| Compound | Space group | Theory | Result |
|---|---|---|---|
| Zr2CoNi3Si4 | P-4m2 | r²SCAN | mean atoms-in-molecules (AIM) charge on Zr 1.71 e; mean atoms-in-molecules (AIM) charge on Co -0.61 e; mean atoms-in-molecules (AIM) charge on Ni -1.18 e; mean atoms-in-molecules (AIM) charge on Si 0.18 e |
| Cu2KRbF8 | I-4, #82 | r²SCAN | mean atoms-in-molecules (AIM) charge on Rb 0.93 e; mean atoms-in-molecules (AIM) charge on K 0.92 e; mean atoms-in-molecules (AIM) charge on Cu 1.58 e; mean atoms-in-molecules (AIM) charge on F -0.63 e |
| In6IrBa | P4/mmm, #123 | r²SCAN | mean atoms-in-molecules (AIM) charge on Ba 1.21 e; mean atoms-in-molecules (AIM) charge on Ir -1.34 e; mean atoms-in-molecules (AIM) charge on In 0.02 e |
| Li2ZnGeS4 | Pc | r²SCAN | mean atoms-in-molecules (AIM) charge on Li 0.89 e; mean atoms-in-molecules (AIM) charge on Zn 0.97 e; mean atoms-in-molecules (AIM) charge on Ge 1.47 e; mean atoms-in-molecules (AIM) charge on S -1.05 e |
| BiLiRbF6 | P-31c, #163 | r²SCAN | mean atoms-in-molecules (AIM) charge on Rb 0.94 e; mean atoms-in-molecules (AIM) charge on Li 0.92 e; mean atoms-in-molecules (AIM) charge on Bi 2.53 e; mean atoms-in-molecules (AIM) charge on F -0.73 e |
| CaSnO3 | C2/c | r²SCAN | mean atoms-in-molecules (AIM) charge on Ca 1.61 e; mean atoms-in-molecules (AIM) charge on Sn 2.59 e; mean atoms-in-molecules (AIM) charge on O -1.40 e |
| Cd2AgTeO6 | P1, #1 | r²SCAN | mean atoms-in-molecules (AIM) charge on Ag 1.05 e; mean atoms-in-molecules (AIM) charge on Cd 1.35 e; mean atoms-in-molecules (AIM) charge on Te 3.36 e; mean atoms-in-molecules (AIM) charge on O -1.19 e |
| Nb2AmFrO7 | Pmc21, #26 | r²SCAN | mean atoms-in-molecules (AIM) charge on Fr 0.91 e; mean atoms-in-molecules (AIM) charge on Am 2.12 e; mean atoms-in-molecules (AIM) charge on Nb 2.82 e; mean atoms-in-molecules (AIM) charge on O -1.24 e |
| Al2Ir2NiMnV2 | P-4m2, #115 | r²SCAN | mean atoms-in-molecules (AIM) charge on V 1.12 e; mean atoms-in-molecules (AIM) charge on Mn 0.03 e; mean atoms-in-molecules (AIM) charge on Ni -0.63 e; mean atoms-in-molecules (AIM) charge on Ir -2.78 e; mean atoms-in-molecules (AIM) charge on Al 1.96 e |
| Tl2BiSbSe4 | Imma | r2SCAN+rVV10 | mean atoms-in-molecules (AIM) charge on Tl 0.54 e; mean atoms-in-molecules (AIM) charge on Bi 1.11 e; mean atoms-in-molecules (AIM) charge on Sb 0.99 e; mean atoms-in-molecules (AIM) charge on Se -0.80 e |
| AgFr2Cl7 | I4/mmm, #139 | r2SCAN+rVV10 | mean atoms-in-molecules (AIM) charge on Fr 0.90 e; mean atoms-in-molecules (AIM) charge on Ag 0.90 e; mean atoms-in-molecules (AIM) charge on Cl -0.39 e |
| NbCl4 | C2/m | r2SCAN+rVV10 | mean atoms-in-molecules (AIM) charge on Nb 2.11 e; mean atoms-in-molecules (AIM) charge on Cl -0.53 e |
| Al9Sr5 | R-3m, #166 | r²SCAN | mean atoms-in-molecules (AIM) charge on Sr 1.24 e; mean atoms-in-molecules (AIM) charge on Al -0.69 e |
| Sc4CoNi2Pd | R-3m | r²SCAN | mean atoms-in-molecules (AIM) charge on Sc 1.50 e; mean atoms-in-molecules (AIM) charge on Co -1.42 e; mean atoms-in-molecules (AIM) charge on Ni -1.43 e; mean atoms-in-molecules (AIM) charge on Pd -1.73 e |
| SnMg2Ag3S6 | C2/m, #12 | r²SCAN | mean atoms-in-molecules (AIM) charge on Ag 0.56 e; mean atoms-in-molecules (AIM) charge on Mg 1.70 e; mean atoms-in-molecules (AIM) charge on Sn 1.65 e; mean atoms-in-molecules (AIM) charge on S -1.12 e |
| CuY6S4 | Cmcm, #63 | r²SCAN | mean atoms-in-molecules (AIM) charge on Y 1.54 e; mean atoms-in-molecules (AIM) charge on Cu -2.39 e; mean atoms-in-molecules (AIM) charge on S -1.72 e |
| MnNaCs2F6 | I4/mmm, #139 | r2SCAN+U | mean atoms-in-molecules (AIM) charge on Cs 0.92 e; mean atoms-in-molecules (AIM) charge on Na 0.91 e; mean atoms-in-molecules (AIM) charge on Mn 2.03 e; mean atoms-in-molecules (AIM) charge on F -0.80 e |
| cesium monoantimonide | P212121, #19 | r2SCAN+rVV10 | mean atoms-in-molecules (AIM) charge on Cs 0.71 e; mean atoms-in-molecules (AIM) charge on Sb -0.71 e |
| Cs2CoCl4 | Pnma | r2SCAN+U+rVV10 | mean atoms-in-molecules (AIM) charge on Cs 0.88 e; mean atoms-in-molecules (AIM) charge on Co 1.19 e; mean atoms-in-molecules (AIM) charge on Cl -0.74 e |
| Ga2InLa | P4/mmm, #123 | r²SCAN | mean atoms-in-molecules (AIM) charge on La 1.24 e; mean atoms-in-molecules (AIM) charge on In -0.23 e; mean atoms-in-molecules (AIM) charge on Ga -0.51 e |
| Ru2ZrSi2 | I4/mmm, #139 | r²SCAN | mean atoms-in-molecules (AIM) charge on Zr 1.79 e; mean atoms-in-molecules (AIM) charge on Ru -1.27 e; mean atoms-in-molecules (AIM) charge on Si 0.37 e |
| CaLa2As2 | P4/mbm | r2SCAN+rVV10 | mean atoms-in-molecules (AIM) charge on La 1.36 e; mean atoms-in-molecules (AIM) charge on As -1.78 e |
| CuTlK2Br4 | Cmcm, #63 | r2SCAN+rVV10 | mean atoms-in-molecules (AIM) charge on K 0.82 e; mean atoms-in-molecules (AIM) charge on Tl 0.72 e; mean atoms-in-molecules (AIM) charge on Cu 0.51 e; mean atoms-in-molecules (AIM) charge on Br -0.72 e |
| K2NiCl5 | I4mm | r2SCAN+U+rVV10 | mean atoms-in-molecules (AIM) charge on K 0.88 e; mean atoms-in-molecules (AIM) charge on Ni 1.12 e; mean atoms-in-molecules (AIM) charge on Cl -0.57 e |